Q: What does HSE06 give for a (11-20) slab of In4N3As (P3m1, #156) (5.5 Å film)?
A: The ionization potential (IP) is 5.31 eV.

Q: What does r2SCAN+SOC give for a (100) slab of HfV2P (Cmcm, #63) (6.7 Å film) (remark: doubtful: it includes the strain energy of another functional's geometry)?
A: The specific surface energy is 2.77 J m-2.

Q: What does GGA-PBEsol give for ordered Fe3Ga0.2Al0.8 (P4/mmm, #123)?
A: The formation energy per atom is -0.17 eV/atom.

Task: estimate the PBE0@PBE result for a (010) slab of ordered Hf0.5Zr0.5O2 (Pc, #7) (5.0 Å film).
Answer: calculated E_g (direct) 6.051 eV

Task: estimate the r²SCAN result for C_i^0 in Sc4Ni5Zn (P4/mmm, #123) (40-atom cell) (remark: doubtful: the cells may differ in a second way, such as a distortion that only some of them made, so their differences needn't come from the stated change).
Answer: DOS within ~0.4 eV of E_F 0.564 states/eV per atom

Task: estimate the optB88-vdW result for YNi2Zn3 (P6/mmm, #191).
Answer: DOS within ~0.4 eV of E_F 0.593 states/eV per atom

Q: What does GGA-PBEsol give for a (100) slab of PdCu8 (I4/mmm, #139) (7.6 Å film)?
A: The calculated E_gap is 0.00 eV.

Q: What does r²SCAN give for F_O in a sheet of NiO2 (1 in 24) (remark: doubtful: differences from other cells or methods may come from unequal k-meshes, smearings or other settings)?
A: The highest spin moment of any atom is 0.344 Bohr magnetons.